Calculated properties

## Sr5Ta2Sb2O15 (space group #156)
PBEsol results
remark: doubtful: the cell and its end members may not have kept one structure
ΔE_mix vs. P-3m1 Sr5Ta4O15 and P-3m1 Sr5Sb4O15: -13.49 meV per atom